When Hf3In2N2 (R-3m) is calculated with r2SCAN, the mean atomic volume is 16.4 Å3/atom.
When Sn in Si(001) under F at Δμ = −0.23 eV is calculated with r2SCAN, the surface-clearing potential is -0.673 eV, the mean surface stress τ is 0.299 N/m, the absolute chemical potential offset from the nearest phase boundary is 0.062 eV and the segregation energy (E$_{segr}$) is -0.0849 eV.